We ran DFT (PBEsol) on the (11-20) surface of Ni5PdCo2 in R3m (5.0 Å film) and found that its DOS near EF (about ±0.2 eV) is 1.653 states/eV per atom, its electron spin polarization in an energy window around EF is -78.56 % and its maximum atom-resolved spin moment is 1.964 μB.

We ran optB86b-vdW on the (001) surface of rocksalt plutonium monoantimonide (9.2 Å film) and found that its DOS near EF (about ±0.2 eV) is 4.714 states/eV per atom, its electron spin polarization in an energy window around EF is 97.70 % and its maximum atom-resolved spin moment is 5.091 μB.

When the (001) surface of Sc2Zr2N3 in C2/m (5.4 Å film) is calculated with SOGGA, the DOS near EF (about ±0.2 eV) is 0.871 states/eV per atom.

We ran HSE06+D3(BJ) on HfSnS2Te2 in P2/m and found that its DOS near EF (about ±0.2 eV) is 0.110 states/eV per atom.